[r2SCAN] tetragonal PtPd4InGe (P4/mmm, No. 123), neutral In_Pd center, 28-atom cell: density of states within about 0.4 eV of the Fermi level = 0.209 states/eV per atom
[r2SCAN] tetragonal CuZnCr4S8 (I-4m2, No. 119), neutral Vac_S center (next to 3 Cr and 1 Cu), 28-atom cell, from the pure elements: formation energy = 2.28 eV